DFT results

Crystal  Space group  Method  Direct absorption onset at α = 1 μm⁻¹ [eV]  Calculated onset–gap separation (E_onset − E_gap) [eV]  Direct absorption onset at α = 10 μm⁻¹ [eV]  589 nm absorption coefficient due to k-conserving transitions [per μm]  Ideal solar cell efficiency η (thickness L = 0.5 μm, direct absorption) [%]
orthorhombic GaScBa2O5  Imma, No. 74  r2SCAN shifted to the HSE06 gap  4.79  0.37  5.73  0.00  0.0